Task: estimate the PET-OMAD-S (machine-learned potential) result for YGa6AlN8 [P-42m, #111].
Answer: formation energy -0.78 eV per atom

Task: estimate the DFT-PBEsol result for Cu3VS2Te2 [Cmm2, #35].
Answer: shear modulus (Hill average) 24.21 GPa, Young's modulus (Hill average) 61.21 GPa, Poisson's ratio (Hill average) 0.264, longitudinal speed of sound in a polycrystal 3.740 km/s and transverse speed of sound in a polycrystal 2.117 km/s

Q: What does DFT (LDA) give for Mg2YFe2 [I4/mmm]?
A: The calculated band gap is 0.00 eV.

Q: What does DFT-HSE06 give for Ba2TiNbO6 [Fm-3m, #225] (P = 4 GPa)?
A: The calculated band gap is 0.00 eV.

Q: What does DFT-r2SCAN give for η-AuSn4 [Ccce, #68] (ε_biax = -0.8% in the (001) plane)?
A: The longest distance from Au to its first shell of neighbours is 2.897 Å and the strain normal to the (001) plane is 0.617 %.

Q: What does PET-MAD-S 1.6 (machine-learned potential) give for AgSn2Te3 [Immm] (+3% uniaxial strain along [010])?
A: The volume is 30.1 Å³ per atom.

Task: estimate the MS1 result for K3MgCoBiO6 [C2] (remark: doubtful: the run may have ended in a false, metastable or unconverged electronic or spin state).
Answer: magnetic moment 0.08 μB per atom

Q: What does r2SCAN+SOC give for Rb2CuBi [Cmcm, #63]?
A: The volume is 38.0 Å³ per atom.

Task: estimate the DFT-PBEsol result for NbTiB4 [P6/mmm, #191].
Answer: phonon-limited resistivity at 300 K 5.3 μΩ cm

Q: What does PBEsol+DMFT give for Mo2N [P-31m, #162]?
A: The largest lasting moment of a d shell in the paramagnet is 0.078 μB, the largest instantaneous moment of a d shell is 1.754 μB and the mass enhancement of the quasiparticles is 1.133.

Task: estimate the DFT-PBEsol result for KLu2NbO6 [C2/m].
Answer: formation energy -3.05 eV per atom

Task: estimate the BLYP result for ordered Mg0.5Hg0.5Te [P-4m2, #115] ((001) biaxial strain, ε∥ = +1%, ε⊥ = 0).
Answer: energy relative to the unstrained cell 1.557 meV/atom and mean in-plane stress, positive in tension 0.679 GPa

Q: What does HSE12+SOC give for Sr2Hg2PAs [P-6m2]?
A: The density of states within about 0.2 eV of the Fermi level is 0.359 states/eV per atom.

Q: What does r2SCAN+rVV10 give for MnPt3Ga2 [P-3m1] (remark: not the ground state)?
A: The volume is 14.8 Å³ per atom.

Q: What does DFT-r2SCAN give for RbLiSnCl6 [P312, #149]?
A: The calculated smallest direct gap is 3.612 eV.

Q: What does DFT (LDA) give for Nb2MoO8 [P1, #1]?
A: The hole mass (harmonic mean over directions) is 2.187 m_e.

Task: estimate the PET-OMat-S (machine-learned potential) result for Fe2Zn2Ge [P-3m1, #164].
Answer: elastic constant C44 26.03 GPa, Poisson's ratio (Hill average) 0.349, longitudinal speed of sound in a polycrystal 4.623 km/s, transverse speed of sound in a polycrystal 2.228 km/s and elastic Debye temperature 303.6 K

Task: estimate the DFT-r2SCAN result for Ba2La4SO7 [R3m].
Answer: highest zone-centre vibration of the computed cell 464.4 cm⁻¹

Task: estimate the DFT (LDA) result for Nb4Si3GeSe4 [I-42m, #121].
Answer: density of states within about 0.4 eV of the Fermi level 0.462 states/eV per atom

Q: What does vdW-DF3-opt1 give for ordered HfS1.75Te0.25 [Pm, #6]?
A: The formation energy is -1.63 eV per atom.

Q: What does PET-MAD-S 1.6 (machine-learned potential) give for Ba4ZnBi5 [C2/m] (remark: doubtful: the cell's symmetry or starting geometry may have kept it from a lower structure)?
A: The highest zone-centre vibration of the computed cell is 179.7 cm⁻¹.

Task: estimate the HISS result for RaS2 [C2/c, #15] (ε_biax = +1.6% in the (001) plane).
Answer: calculated smallest direct gap 3.495 eV, energy relative to the unstrained cell 2.536 meV/atom and mean in-plane stress, positive in tension 0.789 GPa

Q: What does DFT-HSE06 give for WInO4 [Cmmm, #65] (ε_biax = +1% in the (001) plane)?
A: The calculated band gap is 0.00 eV.

Q: What does DFT-r2SCAN give for Ti2SiN [R3m, #160]?
A: The density is 4.675 g/cm³, the mean distance to the nearest neighbour is 2.221 Å, the lattice constant a is 2.957 Å, the lattice constant c is 19.39 Å and the mean distance from the Si site to its 12 nearest neighbours is 2.806 Å.